crystal, symmetry, system, functional, ⁶⁹Ga nuclear quadrupole coupling eQV_zz/h [MHz], spin density integrated over the atom's Voronoi cell [electrons]
wurtzite GaN, P63mc, "Li on Ga's site next to Mn on Ga's site, charge -2, spin 2, about Cs symmetry, nucleus: Ga with 4 N at 1.93 to 1.96 Å, 3.23 Å from the atom with the most spin, mean of 2 alike", DD-PBE0 on HSE06 geometries, -7.10, 0.008